Calculated properties

r2SCAN meta-GGA predicts that Ag2Al2SeS3 (C2) has a first-neighbor distance r(Al–S) of 2.26 Å, a first-neighbor distance r(Al–Se) of 2.38 Å and a first-neighbor distance r(Ag–S) of 2.56 Å.